SevenNet-0 (machine-learned potential) gives the GaIn$_{2}$Sb$_{3}$ (11$\bar{2}$0) surface in P3m1, #156 (4.5 Å thick film) a specific surface energy of 0.27 J m-2.